DFT results

Calculations on BiSnAg(1 0 0) [I4mm] (8.4 Å slab) with GGA-PBEsol yield a D(E) averaged from about 0.2 eV below to about 0.2 eV above E_F of 0.466 states/eV per atom. With r²SCAN, we obtain for Ga₂Cu₃NiHf₂ [P3m1] a D(E) averaged from about 0.2 eV below to about 0.2 eV above E_F of 0.400 states/eV per atom. Calculations on Pd₃Pt₄ [Immm] with LDA yield a D(E) averaged from about 0.2 eV below to about 0.2 eV above E_F of 1.990 states/eV per atom. Calculations on the (100) surface of EuGa4 [I4/mmm] (8.6 Å film) with GGA-PBEsol yield a D(E) averaged from about 0.2 eV below to about 0.2 eV above E_F of 1.021 states/eV per atom, a spin polarisation near the Fermi level of 59.78 % and a maximum spin magnetic moment on a single atom of 6.824 μ_B. With r²SCAN, we obtain for a (010) surface slab of Ni₂VGe (film thickness ~8 Å, plane indexed on the ordered lattice, Co replacing the outermost Ni atoms) a D(E) averaged from about 0.2 eV below to about 0.2 eV above E_F of 0.908 states/eV per atom. With r2SCAN+SOC, we obtain for the (001) surface of cubic Zr2C [Fd-3m] (9.3 Å film) a D(E) averaged from about 0.2 eV below to about 0.2 eV above E_F of 0.492 states/eV per atom. Calculations on the (100) surface of LaNiCuSi2 [I-4m2] (8.2 Å film) with HISS yield a D(E) averaged from about 0.2 eV below to about 0.2 eV above E_F of 0.535 states/eV per atom. With WC, we obtain for a (001) surface slab of YbLiO₂ (around 7 angstroms thick, outermost ytterbium swapped out for yttrium) a D(E) averaged from about 0.2 eV below to about 0.2 eV above E_F of 1.108 states/eV per atom.